First-principles data

According to PBEsol ΔSCF on r2SCAN geometries, a W atom (bonded to 1 H at 1.86 Å and 10 W at 2.66 to 3.23 Å; bonded to the added H; 2.1 Å into the electrode from the electrode's outer plane) at interstitial H (3.3 Å into the electrode from the electrode's outer plane) in a stack of m-HfO2(010) between two W(110) contacts (5.6 extra O/nm²) (remark: atoms' shifts narrowly missed their lab check; one small model of the interface) has a W 4f binding energy shift with respect to the same atom without the defect of 0.09 eV, a W 4f binding-energy shift excluding final-state screening, vs. the same atom with no defect of 0.11 eV and a final-state component of the W 4f CLS vs. the same atom in the defect-free cell of -0.02 eV.